Simulation summary

germanium impurity at the CSL Σ5 (310)[001] symmetric tilt boundary in fcc copper (substituting for Cu 1.6 Å from the boundary plane, one solute atom per 0.81 nm²) was studied in r2SCAN (remark: this method missed its lab check), where its solute segregation energy, referenced to a substitutional site in bulk Cu (negative values favour segregation) equals -0.15 eV.